{"formula": "VOF2", "sg": "Imm2", "case": "spins up-up-down-down", "xc": "rev-vdW-DF2", "largest local spin magnetic moment μ_spin [Bohr magnetons]": 1.026, "energy relative to the ferromagnetically initialized solution [meV per V atom]": -0.264}
{"formula": "Al2Ga2STe5", "sg": "Cm", "xc": "r2SCAN", "average Al-site bond length (4 nearest neighbors) [Å]": 2.521}
{"formula": "InCu2Sn4", "sg": "R-3m", "xc": "r2SCAN", "N(E) within ~0.2 eV of E_F [states/eV per atom]": 0.368}
{"formula": "CrZn3", "sg": "I4/mmm", "case": "no spin", "xc": "HSE06", "calculated band-gap energy [eV]": 0.00}
{"formula": "TaNb2Cr2N5", "sg": "Imm2", "xc": "optB88-vdW", "N(E) within ~0.2 eV of E_F [states/eV per atom]": 0.473, "spin polarization ratio near the Fermi energy [%]": 7.71, "largest local spin magnetic moment μ_spin [Bohr magnetons]": 2.368}
{"formula": "NbMo2O6", "sg": "P42/mnm", "case": "+3% biaxial strain in the (100) plane", "xc": "r2SCAN", "calculated band-gap energy [eV]": 0.00}
{"formula": "TaMo3Se8", "sg": "P-6m2", "case": "+1.6% biaxial strain in the (0001) plane", "xc": "GFN1-xTB (tight binding)", "remark": "doubtful: it relaxed to a cell whose proportions differ from the given one's by over 8%", "atomic volume [A^3/atom]": 20.4}
{"formula": "Ba8Cu3Au3Zn2", "sg": "Fmm2", "case": "Fmm2 order with 100% unlike pairs", "xc": "r²SCAN+SOC", "remark": "doubtful: it includes the strain energy of another functional's geometry", "E_f [eV atom⁻¹]": -0.33}
{"formula": "Sc4Ir3", "sg": "R-3m", "case": "-1% uniaxial strain along [11-20]", "xc": "HSE06", "calculated band-gap energy [eV]": 0.00}
{"formula": "CaYAg2Ga4", "sg": "Amm2", "case": "-4.5% uniaxial strain along [100], other dimensions held", "xc": "OFR2", "calculated band-gap energy [eV]": 0.00}
{"formula": "LiSbSe2", "sg": "R-3m", "xc": "PBEsol", "wavenumber of the lowest-lying optical phonon at the Brillouin zone centre (negative if imaginary) [1/cm]": 64.62}
{"formula": "BaAu2SiSe4", "sg": "I222", "xc": "MS0", "CBM effective mass [m₀]": 0.29}
{"formula": "cotunnite (PbCl2)", "sg": "Pnma", "xc": "mTASK", "hole effective mass (harmonic mean over directions) [m₀]": 2.175}
{"formula": "LiNi5", "sg": "R32", "xc": "MACE-MPA-0 (machine-learned potential)", "E_f [eV atom⁻¹]": 0.00}
{"formula": "PbPtO3", "sg": "Cmcm", "xc": "MACE-MPA-0+D3(BJ) (machine-learned potential)", "Hill-averaged shear modulus G_H [GPa]": 36.80, "polycrystalline Young's modulus (Hill) [GPa]": 98.70, "ν (Hill average)": 0.341, "longitudinal wave velocity of the polycrystalline aggregate [km s⁻¹]": 3.693, "transverse elastic wave velocity in the polycrystal [km s⁻¹]": 1.815, "elastic Debye temperature θ_D [K]": 255.6}
{"formula": "C3BrN", "sg": "P21/m", "case": "at 4 GPa", "xc": "HSE06+D3", "atomic volume [A^3/atom]": 15.6}
{"formula": "Sn2Cr3Te8", "sg": "C2/m", "xc": "HSE06", "total magnetic moment per atom [μ_B/atom]": 0.68}
{"formula": "C6H6Br2N2O", "sg": "P-1", "xc": "r²SCAN+D3(BJ)", "E_f [eV atom⁻¹]": -0.26}
{"formula": "Rb4Te3Se", "sg": "Pm", "xc": "r2SCAN", "calculated lowest direct band-gap energy E_dir [eV]": 1.242}
{"formula": "BeZn3Se4", "sg": "P-43m", "xc": "LDA", "calculated band-gap energy [eV]": 1.62}
{"formula": "GaIn3AlN5", "sg": "Imm2", "xc": "HSE06", "calculated lowest direct band-gap energy E_dir [eV]": 1.357, "hole effective mass (harmonic mean over directions) [m₀]": 0.362, "Hill-averaged shear modulus G_H [GPa]": 76.81, "polycrystalline Young's modulus (Hill) [GPa]": 199.5, "ν (Hill average)": 0.299, "H_V (empirical estimate) [GPa]": 11.60}
{"formula": "Sr2VO3", "sg": "C2/m", "xc": "rMS-RPBEl", "total magnetic moment per atom [μ_B/atom]": 0.00}
{"formula": "ZnHg2S2Se", "sg": "C2", "xc": "r2SCAN", "remark": "doubtful: it relaxed to a cell whose proportions differ from the given one's by over 8%", "calculated lowest direct band-gap energy E_dir [eV]": 1.407}
{"formula": "MoPt2Cd", "sg": "P4/mmm", "xc": "HSE06", "N(E) within ~0.4 eV of E_F [states/eV per atom]": 0.431}